Calculated properties

MoC (molybdenum monocarbide) [P-6m2], manganese diffusion by exchange with a vacancy, C-site substitutional–vacancy pair, vacancy also on the C site by RPBE on r²SCAN geometries (remark: not checked against measurements; activation energies built on it missed their lab check) → migration barrier within the (001) plane 2.32 eV, E<sub>m</sub> (3D), upper bound 4.07 eV, peak energy of the highest impurity–vacancy exchange step, measured from the most strongly bound impurity–vacancy pair 1.64 eV